optB88-vdW//rev-vdW-DF2 gives Al(CH$_3$)$_3$Br adsorbed on the Mo(321) surface (remark: the same calculation in rev-vdW-DF2 missed its lab check; some starts fell apart, so it may be short-lived) a formation energy (against Al(s), HBr(g), CH4(g) and H2(g)) of -1.82 eV. optB88-vdW//rev-vdW-DF2 predicts that BC adsorbed on the Ir(211) surface (remark: the same calculation in rev-vdW-DF2 missed its lab check) has a formation energy (against BH3(g), CH4(g) and H2(g)) of -0.41 eV. rev-vdW-DF2 predicts that cyclo[C(CCH)CHCH(O)CHCH] adsorbed on Ru(10-11) (remark: this method missed its lab check) has a formation energy (against CH4(g), H2O(g) and H2(g)) of 5.89 eV. r2SCAN+rVV10//rev-vdW-DF2 predicts that adsorbed H atom on O-precovered Rh(211), O precoverage 7.5 × 10¹⁴ cm⁻² (1.07 nm² cell) (remark: the same calculation in rev-vdW-DF2 missed its lab check on clean surfaces; the slab's lower magnetic state isn't used) has a formation energy (against H2(g)) of -0.44 eV and a change in adsorption energy from the clean surface (positive if weaker) of 0.24 eV. DFT-r2SCAN predicts that Cl on O's site in amorphous InGaZnO4 (at an O site originally bonded to Ga at 1.86 Å, Zn at 1.97 Å, In at 2.21 Å, Fermi level at the conduction band minimum, against ½Cl2 and ½O2) (remark: a learned potential made the glass; not checked against measurements; one site in one model; in a larger cell the conduction band may take its electrons; includes a lasting rearrangement of the glass) has a formation energy (charge -1) of 3.48 eV.